Computed values

formula  case  method  remark  result
surface reaction cyclo[C(CHCH₂)CHCHCHCH]* → cyclo[C(CHCH)CHCHCHCH]* + H* over the Al-terminated (10-11) plane of Ni₂Al₃  -  rev-vdW-DF2  not checked against measurements  ΔE_rxn (species adsorbed separately) 0.35 eV
NH₃* → NH₂* + H* on Al/Ni-terminated NiAl(110) with 6.4 preadsorbed NH per nm²  0.94 nm² cell  r2SCAN+rVV10//rev-vdW-DF2  not checked against measurements; the surface itself rearranges  ΔE_rxn (species adsorbed separately) -0.54 eV
decomposition of surface-bound N₂H₄ to surface-bound NH₂NH and H on Ru(10-15) with 8.9 coadsorbed NH per nm²  1.35 nm² cell  rev-vdW-DF2  not checked against measurements  ΔE_rxn (species adsorbed separately) -0.11 eV
CH₂CHCH* dissociation to CHCHCH* and H* on NiSi(010) with mixed Ni/Si termination (indexed with b < a < c)  -  r2SCAN+rVV10//rev-vdW-DF2  not checked against measurements  ΔE_rxn (species adsorbed separately) 0.06 eV
otherwise H-covered InN(0001)  reaction Ga(CH3)3(g) + NH2* → NH(Ga(CH3)2)* + CH4(g) (exchange with a surface group; the two bonds swap partners) at a surface In atom, H on three top atoms in four, a neighbouring In bears H, 1.30 nm² cell  HSE06-D3(BJ)//r2SCAN+rVV10  not checked against measurements; other bonds change too; the surface rearranged as it relaxed  reaction energy after desorption of the gaseous product, relative to the separated reactants -0.84 eV; energy of the adsorbed products relative to the separated reactants, before desorption -0.99 eV; energy required to desorb the gaseous product 0.15 eV
loss of CO from adsorbed Ir(acac)(CO), giving Ir(acac)* and CO*, on Ir(100)  acac: acetylacetonate  optB88-vdW//rev-vdW-DF2  this method puts whole depositions too far uphill  ΔE_rxn (species adsorbed separately) -0.22 eV
a-In₂O₃  reaction In-O + NH3 → In-NH2 + H-O of one molecule with one In-O bond, at one 2.15 Å bond picked for a low product, with the attacked In bonded to 6 O, and the leaving O to 4 In at angles of 95°, 103° and 124° to the bond  rev-vdW-DF2 on r2SCAN+rVV10 geometries  the same calculation in r2SCAN+rVV10 missed its lab check on reaction energies; a learned potential made the glass; other bonds change too; the search is unsure in glasses with a metal  energy change on reaction, starting from the free gas and the gas-free glass (negative when favoured) 0.54 eV
bare (110) surface of rutile SnO₂  etch step *SnBr + HBr(g) → *SnBr-Br + H (on 1 O) (HBr splitting its H-Br bond; once the site has reacted with 1 HBr), 1.29 nm² cell  RPBE//r2SCAN+rVV10  not checked against measurements; other bonds change too; sensitive to the slab's thickness; the product isn't quite the equation's  product energy relative to the separated reactants 0.30 eV